| Formula | Symmetry | Case | Theory | Result |
|---|---|---|---|---|
| PtRuCu2Al6 | P3m1, trigonal | - | r²SCAN | volume 15.3 Å³/atom |
| Mo3Rh2Cu3 | R32, rhombohedral | - | PBEsol | volume 13.7 Å³/atom |
| Sc2GaF9 | P-3m1, trigonal | under uniaxial strain of -1.2% in the [0001] direction | HSE06 | calculated minimum direct band gap 9.060 eV; E_strained − E_unstrained 0.560 meV atom⁻¹; uniaxial stress σ (positive in tension) -0.765 GPa |
| CrPt9Ag2 | P4/mmm | - | PBEsol | volume 15.0 Å³/atom |